amorphous SiO2 with 4.1 OH per nm², reaction Si(OH)(OtBu)3 → C12H27O4Si* + H* (by O-H scission, opening one of the surface's Si-O bonds; Si(OH)(OtBu)3 = tris(tert-butoxy)(hydroxy)silane), 1.45 nm² cell, gas at 10 Pa by transition-state theory on rev-vdW-DF2//r2SCAN+rVV10 (remark: this method missed its lab check on sticking probabilities; one patch of a glass that a learned potential made; the slab has a lower form) -> Arrhenius parameter E_a for the rate constant from the adsorbed state at 250 °C 1.18 eV, common logarithm of the forward reaction rate coefficient (per second, from the adsorbed state) at 250 °C 1.2, log10(k_rev/s⁻¹) at 250 °C 2.6, log10(r_fwd / s⁻¹) per site at 250 °C, reverse reaction neglected -1.4